Simulation summary

We ran HSE06 hybrid DFT on a Si dangling bond (backed by three Si, a centre of the Pb family) near the interface of Si(001)/SiO2 system (0.9 Å into the Si from interface 1, total charge 0, reaction: Si-Cl + H2O → Si-OH + HCl) (remark: one path at one site in one model; the products have a lower arrangement; not checked against measurements) and found that its ΔE of the final state (reference: passivated site alone at q = 0 and free H2O) is 1.62 eV.
When a near-interface Si dangling bond with three C back-bonds at SiO2/4H-SiC(11-20) (0.8 Å into the 4H-SiC from interface 1, total charge 0, reaction: Si-H + H2O → Si-OH + H2) is calculated with HISS (remark: one path at one site in one model; the products have a lower arrangement; not checked against measurements), the ΔE of the final state (reference: passivated site alone at q = 0 and free H2O) is 1.12 eV.